Calculated properties

[r²SCAN+rVV10] HfO2 (amorphous, 6.7 OH/nm²) with the adsorbate from O-H* + Ru(PhEt)(Et-chd) → O-Ru(PhEt)(Et-chd·H)*, reaction Ru(PhEt)(Et-chd·H)* + H2 → Ru(Et-chd·H)(H2)* + PhEt (with further changes of bonds), 1.19 nm² periodic slab model (remark: not checked against measurements; one patch of a glass that a learned potential made; other bonds change too; the precursor's own reaction is doubtful): ΔE, separated reactants → adsorbed products = -0.09 eV, overall reaction energy, separated reactants to separated products = 0.01 eV, desorption energy of the gaseous by-product = 0.11 eV